First-principles data

With rev-vdW-DF2, we obtain for the band of the O-H stretch of hydrogen-bonded OH bonded to Hf and Si (one mode per cell) at the reacting site before the step O-HfCl3* + H2O2 → O-HfCl2(OOH)* + HCl (earlier: HfCl4 binds at O-H and loses Cl as HCl) on alpha-cristobalite SiO₂ (101) surface carrying 4.9 × 10¹⁴ single silanols/cm² (slab model with a cell area of 1.6 nm²) a d_avg of the bonds involved in the stretching mode of 0.990 Å. With rev-vdW-DF2, we obtain for the band of the Al-C stretch of CH3 bonded to Al (one mode per cell) at the reacting site before the step AlMe2* → AlMe* + Me* (earlier: AlMe3 monomer dissociates at its bond to Me) on clean Ru(0001) (slab model with a cell area of 1.0 nm²) (remark: one Me had left the Al atom beforehand, which the equation doesn't show; other bonds also changed, which the equation doesn't show) a d_avg of the bonds involved in the stretching mode of 1.964 Å.